We ran r2SCAN on SrMgCo₂Ge₂ in P3̄m1, no. 164 and found that its net magnetization is 0.0 μ_B/atom.
We ran r²SCAN+rVV10 on Rb2Li2NpTe4 in C2/m and found that its net magnetization is 0.0 μ_B/atom.
We ran r²SCAN+rVV10 on Rb₂BiNpTe₄ in P2/m, no. 10 and found that its net magnetization is 0.0 μ_B/atom.
We ran r2SCAN on Fe₂Pd₈Te in C2/m, no. 12 and found that its net magnetization is 0.8 μ_B/atom.